Calculated properties

| Crystal | Space group | Case | Method | Work function φ [eV] |
|---|---|---|---|---|
| Y3Cu2 | Cmmm | (001) surface, ending in half a plane of Y over YCu2 | r2SCAN | 3.02 |